{"compound": "Si(100)-(2×1) slab fully Br-capped at the dimers, one Br per dimer atom", "system": "etch step (*Si)2(*SiBr)SiBr + HBr(g) → (*Si)2SiBr2 + *SiHBr (HBr breaking the Si-Si dimer bond), 1.18 nm^2 surface supercell", "method": "ωB97M-V//r2SCAN+rVV10", "remark": "r2SCAN+rVV10 missed its lab check on barriers", "E_a from the adsorbed state [eV]": 2.18, "transition-state energy relative to the separated reactants [eV]": 1.98, "reverse activation barrier, E_a,rev [eV]": 1.57, "overall barrier (largest rise from any state to a later one) [eV]": 2.18}
{"compound": "OH-terminated α-cristobalite SiO2(101), 4.9 single SiOH/nm²", "system": "reaction O-SiMe3* + O → O-SiMe2(CH2)* + OH (hydrogen abstraction by a radical; following O-H* + SiMe3(NMe2) → O-SiMe3* + HNMe2; the grafted Si is bonded to one O of the surface), periodic surface cell, 1.63 nm²", "method": "RPBE//r2SCAN+rVV10", "remark": "not checked against measurements", "E_a from the adsorbed state [eV]": 0.05, "transition-state energy relative to the separated reactants [eV]": 0.03, "reverse barrier height with respect to the products in their adsorbed state [eV]": 0.22, "overall barrier height, largest energy difference between any state and a later, higher one, counting desorption [eV]": 0.05}
{"compound": "amorphous Si3N4, surface groups: 4.3 NH2/nm² + 4.3 NH/nm²", "system": "reaction N-H* + GeCl4 → N-GeCl3* + HCl, simulation cell cross-section 1.16 nm²", "method": "optB88-vdW//r2SCAN+rVV10", "remark": "r2SCAN+rVV10 missed its lab check on barriers; includes a surface proton's move; its edge-sharing tetrahedra may be unusually reactive; one patch of a glass that a learned potential made; the slab has a lower form", "activation barrier relative to the adsorbed state [eV]": 0.75}
{"compound": "Ge(100)-(2×1) with 0.5 ML OH and 0.5 ML H, one of each per dimer, every OH on the same side of the dimer row", "system": "reaction O-H* + BCl3 → O-BCl2* + HCl (first ligand exchange), periodic surface cell, 1.28 nm²", "method": "r2SCAN+rVV10", "remark": "this method missed its lab check on barriers", "E_a from the adsorbed state [eV]": 0.95, "transition-state energy relative to the separated reactants [eV]": -0.50, "reverse barrier height with respect to the products in their adsorbed state [eV]": 0.55}
{"compound": "amorphous Si44O66 (SiOₓ, x = 1.5)", "system": "reaction Si-Si + NH3 → Si-NH2 + H-Si of one molecule with one Si-Si bond, one typical bond, r = 2.33 Å, attacked Si with CN_O = 3 and CN_Si = 1, leaving Si with CN_O = 1 and CN_Si = 3, leaving-atom angles to the bond 104°/108°/114°", "method": "r2SCAN on r2SCAN+rVV10 geometries", "remark": "barely checked against measurements; the glass is a bond-switching model; other bonds change too; probably about 0.2 eV too low, to judge by coupled cluster on molecules; the highest of 2 saddles; includes the molecule's move from another atom, where it may react more easily", "reaction barrier measured from the molecule's most stable state beside the bond [eV]": 2.70}
{"compound": "hydroxylated wurtzite ZnO(0001) (5.6 bridging OH nm⁻²)", "system": "reaction O-H* + Hf(NEtMe)4 → O-Hf(NEtMe)3* + HNEtMe (first ligand exchange), periodic surface cell, 1.08 nm²", "method": "HSE06-D3(BJ)//r2SCAN+rVV10", "remark": "r2SCAN+rVV10 missed its lab check on barriers; crowded by its periodic images; other bonds change too; the polar slab has an unscreened field", "activation energy from the start of the reaction path [eV]": 0.20, "transition-state energy relative to the separated reactants [eV]": -2.79, "reverse barrier height with respect to the products in their adsorbed state [eV]": 0.64}
{"compound": "amorphous TiO2 with 4.1 OH per nm²", "system": "reaction O-H* + Si(nPr)(OMe)3 → O-Si(nPr)(OMe)2* + MeOH (Si(nPr)(OMe)3 = trimethoxy(propyl)silane), 1.46 nm² cell", "method": "rev-vdW-DF2//r2SCAN+rVV10", "remark": "r2SCAN+rVV10 missed its lab check on barriers; one patch of a glass that a learned potential made; the saddle covers only part of the step; the saddle may be that of another motion", "activation barrier relative to the adsorbed state [eV]": 0.62, "transition-state energy relative to the separated reactants [eV]": -0.55}
{"compound": "β-Ga2O3 (010), clean surface", "system": "ligand transfer O* + SOCl2 → O-SOCl* + Cl*, which hands Cl to a top Ga atom (originally bonded to 3 O), 1.37 nm^2 surface supercell", "method": "rev-vdW-DF2//r2SCAN+rVV10", "remark": "not checked against measurements; a barrierless path may exist; the surface is metastable, as it has a lower form", "E_a from the adsorbed state [eV]": 0.01, "transition-state energy relative to the separated reactants [eV]": -1.08, "reverse activation barrier, E_a,rev [eV]": 1.52}
{"compound": "hydroxylated m-HfO2(-111) with 2.3 terminal and 2.3 bridging OH groups per nm²", "system": "reaction O-Hf(NEtMe)3* → O-Hf(NEtMe)(NMeCHMe)* + HNEtMe (hydrogen transfer between ligands; following O-H* + Hf(NEtMe)4 → O-Hf(NEtMe)3* + HNEtMe; the grafted Hf is bonded to two O of the surface), periodic surface cell, 1.31 nm²", "method": "RPBE//r2SCAN+rVV10", "remark": "not checked against measurements", "activation energy from the start of the reaction path [eV]": 1.38, "reverse barrier height with respect to the products in their adsorbed state [eV]": 0.43, "overall barrier height, largest energy difference between any state and a later, higher one, counting desorption [eV]": 1.45}
{"compound": "TiN(111), with a full layer of O in the places of the next N, and H on one O in three", "system": "etch step *Ti + *OH + HCl(g) → *Ti-Cl + H2O(g) (HCl turning OH into H2O), 0.93 nm^2 surface supercell", "method": "r2SCAN+rVV10", "remark": "not checked against measurements; a lower path may exist; a structure isn't fully relaxed; a surface atom is also pulled from its site", "E_a from the adsorbed state [eV]": 2.30, "transition-state energy relative to the separated reactants [eV]": 1.72, "energy barrier of the back reaction from the adsorbed products [eV]": 0.45}
{"compound": "H-precovered 4H-SiC(0001) surface with bilayer steps, bare only where the reaction needs open sites", "system": "reaction BH2* → BH* + H* (decomposition of an adsorbed fragment; the group's H moves to a surface C atom that is two bonds from its site) at two neighbouring atoms of a step's edge (C-BH2 and bare C), periodic surface cell, 2.62 nm²", "method": "r2SCAN+rVV10", "remark": "this method missed its lab check on barriers", "forward reaction barrier, E_a,fwd [eV]": 0.89}
{"compound": "otherwise H-covered Si0.5Ge0.5(001)-2×1, strained to the lattice of Si (−2.0%)", "system": "reaction Ge2H6(g) → GeH3* + GeH3* (dissociative adsorption) at the two atoms of one dimer (bare Ge and bare Ge), 2.36 nm² cell", "method": "rev-vdW-DF2//r2SCAN+rVV10", "remark": "r2SCAN+rVV10 missed its lab check on barriers; one random arrangement of the alloy", "E_a from the adsorbed state [eV]": 0.96, "transition-state energy relative to the separated reactants [eV]": 0.51, "overall energy barrier (largest rise from any state to a later one) [eV]": 0.96}
{"compound": "bare (110) face of tungsten", "system": "reaction BuPO3H2 → C4H10O3P* + H* (by C-H scission; BuPO3H2 = butylphosphonic acid), simulation cell cross-section 1.13 nm²", "method": "r2SCAN+rVV10", "remark": "this method missed its lab check on barriers", "activation barrier relative to the adsorbed state [eV]": 0.67, "transition-state energy relative to the separated reactants [eV]": -1.34}
{"compound": "Cu2O(100) with 5.6 bridging OH per 100 Å² (model for the native oxide on copper)", "system": "reaction O-H* + Ru(EtCp)(dmpd) → O-Ru(dmpd)* + EtCpH (Ru(EtCp)(dmpd) = (2,4-dimethylpentadienyl)(ethylcyclopentadienyl)ruthenium), simulation cell cross-section 1.43 nm²", "method": "optB88-vdW//r2SCAN+rVV10", "remark": "r2SCAN+rVV10 missed its lab check on barriers; a higher saddle may lie on the way; crowded by its periodic images", "activation barrier relative to the adsorbed state [eV]": 1.85}
{"compound": "Re(0001) whose terrace holds 3.8 O atoms per nm²", "system": "etch step *ReO + *O → ReO2(g) (the Re is an adatom, and takes O from the terrace), 1.05 nm^2 surface supercell", "method": "rev-vdW-DF2//r2SCAN+rVV10", "remark": "not checked against measurements", "ΔE‡ [eV]": 0.57, "energy barrier of the back reaction from the adsorbed products [eV]": 0.39}
{"compound": "Mo(110) whose terrace holds 3.6 Cl atoms per nm²", "system": "etch step *MoO2 + *Cl → MoO2Cl(g) (the Mo is an adatom, and takes Cl from the terrace), 1.12 nm^2 surface supercell", "method": "r2SCAN+rVV10", "remark": "not checked against measurements; a higher saddle may lie on the way", "ΔE‡ [eV]": 0.60, "energy barrier of the back reaction from the adsorbed products [eV]": 0.16}
{"compound": "bare C54 TiSi2(001) surface", "system": "reaction MoO2Cl2 → MoO2Cl2* (between the inhibitors) at a full inhibitor layer of pyridine (bound by pyridine → C5H4N* + H*; 3.8 per nm²), simulation cell cross-section 1.57 nm²", "method": "r2SCAN+rVV10", "remark": "not checked against measurements; a lower path may exist; the adsorbed precursor is ionized, so this holds only at about one per cell; the slab has a lower form; the top may be a constrained point on the way into the layer", "activation barrier relative to the adsorbed state [eV]": 0.21}
{"compound": "amorphous Al2O3 surface bearing 7.2 OH groups per nm²", "system": "reaction C4H11OSi* + H* → C4H12OSi at a full inhibitor layer of butylsilane (bound by SiH3(nBu) + H* → SiC4H11* + H2; 2.7 per nm²), simulation cell cross-section 1.11 nm²", "method": "r2SCAN+rVV10", "remark": "this method missed its lab check on layers' densities and losses; one patch of a glass that a learned potential made; the reference surface relaxed to a lower form; the slab has a lower form", "activation energy (E_act) [eV]": 0.48, "energy of reaction to the adsorbed products [eV]": 0.36, "reaction energy to the separated products [eV]": 1.73, "E_des of the gaseous product [eV]": 1.37}
{"compound": "otherwise H-covered GaN(0001), strained by −1.5% in its plane", "system": "reaction NH2* + H* → NH3(g) (recombinative desorption) at two neighbouring top atoms (Ga-NH2 and Ga-H), H on three top atoms in four, 1.02 nm² cell", "method": "RPBE//r2SCAN+rVV10", "remark": "r2SCAN+rVV10 missed its lab check on barriers; the surface rearranged as it relaxed", "forward reaction barrier, E_a,fwd [eV]": 1.47, "reverse barrier height with respect to the products in their adsorbed state [eV]": 0.47, "overall barrier height, largest energy difference between any state and a later, higher one, counting desorption [eV]": 2.11}
{"compound": "a-Si2N2O with NH2, OH and NH surface densities of 1.7, 3.4 and 3.4 nm⁻²", "system": "reaction N-H* + PCl3 → N-PCl2* + HCl, simulation cell cross-section 1.18 nm²", "method": "rev-vdW-DF2//r2SCAN+rVV10", "remark": "r2SCAN+rVV10 missed its lab check on barriers; its edge-sharing tetrahedra may be unusually reactive; one patch of a glass that a learned potential made; the saddle covers only part of the step; the slab has a lower form", "activation barrier relative to the adsorbed state [eV]": 0.88, "transition-state energy relative to the separated reactants [eV]": 0.37}
{"compound": "amorphous InGaZnO4 surface bearing 6.9 OH groups per nm²", "system": "reaction O-H* + HfCl4 → O-HfCl3* + HCl, simulation cell cross-section 1.16 nm²", "method": "ωB97M-V//r2SCAN+rVV10", "remark": "r2SCAN+rVV10 missed its lab check on barriers; includes a rearrangement of the surface; one patch of a glass that a learned potential made; the adsorbed molecule has a nearly broken bond; the slab has a lower form", "activation barrier relative to the adsorbed state [eV]": 1.67}
{"compound": "bare rutile SnO2(110)", "system": "ligand transfer O* + CCl4 → O-CCl3* + Cl*, which hands Cl to a top Sn atom (originally bonded to 5 O), 1.29 nm² cell", "method": "r2SCAN+rVV10", "remark": "not checked against measurements; sensitive to the slab's thickness; the saddle covers only part of the step; the saddle may be that of another motion", "E_a from the adsorbed state [eV]": 0.51, "transition-state energy relative to the separated reactants [eV]": -0.44, "overall barrier (largest rise from any state to a later one) [eV]": 0.51}